Simulation summary

formula; space group; system; theory; iridium isomer shift referenced to metallic iridium [mm/s]
ScIr2Ga2; P4/mbm; 193Ir Mössbauer spectrum; DFT-r2SCAN; -0.16
tetragonal Ba₂IrNPt; P4/mmm; 193Ir Mössbauer resonance; r²SCAN+rVV10; 2.17